DFT results

crystal & symmetry & method & volume per atom [Å³/atom] \\
\hline
Zn2GeSnO6 & R3 & rigid-ion Morse (force field) & 10.4 \\